With r2SCAN, we obtain for Sn-doped Si₃Ge (P-4m2, 1.04% of Si sites substituted, 3.8×10²⁰ cm⁻³) (ordered alloy, periodic array of neutral dopants, site beside 2 Si and 2 Ge, at the undoped r2SCAN lattice, a competing form, moved to the site beside 4 Si, site symmetry -42m) (remark: not checked against measurements) an energy relative to the preferred form with site symmetry mm2 of 0.09 eV, a mean bond distance between the tin atom and its first neighbours of 2.530 Å and a Sn off-center displacement of 0.00 Å.
With r2SCAN+rVV10, we obtain for ruthenium-doped 2H-WSe₂ (P63/mmc) at a doping level of 6.7×10²⁰ atoms/cm³ (4.17% W-site substitution) (bulk layered crystal, periodic array of neutral dopants, at the undoped r2SCAN+rVV10 lattice, a competing form, site symmetry -6m2) (remark: not checked against measurements) an energy relative to the preferred form with site symmetry mm2 of 0.26 eV, a mean bond distance between the ruthenium atom and its first neighbours of 2.497 Å, a Ru off-center displacement of 0.00 Å and a supercell magnetic moment per dopant atom of 1.99 Bohr magnetons.